{"compound": "W3MoSeS5Te2", "space_group": "Pm", "method": "HSE06@PBE", "calculated bandgap energy [eV]": 1.18}